First-principles data

The etch step *Al + *OH + HCl(g) → *Al-Cl + H2O(g) (HCl turning OH into H2O) on amorphous Al2O3 with 7.2 OH per nm² (1.11 nm² cell) was studied in r2SCAN+rVV10 (remark: one patch of a glass that a learned potential made; the saddle covers only a later part of the step; the surface is metastable, as it has a lower form), where its Bader charge on the reacting Al atom in the transition state equals 2.59 e, its Bader charge on the reacting O atom in the transition state equals -1.33 e, its Bader charge on the reacting Cl atom in the transition state equals -0.78 e and its Bader charge on the reacting H atom in the transition state equals 0.62 e.
Within DFT-r2SCAN, an H atom (neighbours Zn at 1.67 Å (which has 3 O), In at 2.14 Å (5 O); nearest O at 2.39 and 2.71 Å) at an O vacancy holding one H (charge 0; as H on metal; the missing O was bonded to 3 In and 1 Zn; nearest metals In at 1.9 Å, Ga at 1.9 Å, In at 2.5 Å, In at 3.0 Å and Zn at 3.0 Å) in amorphous mixed oxide of indium, gallium and zinc in the atomic proportions 4:1:1 (remark: not checked against measurements; a learned potential made the glass; the structure isn't a minimum in HSE06; it may ionize in a larger cell; this form is never the stable one in HSE06) is found to have an isotropic ¹H HFCC of 97 MHz, a weakest principal hyperfine coupling to the hydrogen-1 nucleus of 95.0 MHz, an intermediate-magnitude principal value of the ¹H hyperfine tensor of 95.0 MHz and a ¹H hyperfine coupling tensor principal component (largest in magnitude) of 102 MHz.